Calculated properties

compound; system; method; remark; transition level above valence band of amorphous InGaZn4O7 (0/-2) [eV]
oxygen interstitial close to the amorphous HfO2/amorphous InGaZn4O7 interface; interface 2, 0.1 Å deep in a-InGaZn4O7, charge +2 bonded to 2 O, charge -2 bonded to 1 Ga + 1 Hf + 1 Zn; HISS; "one site in one model; not converged with the cell's size; the same calculation in HSE06 missed its lab check"; 2.28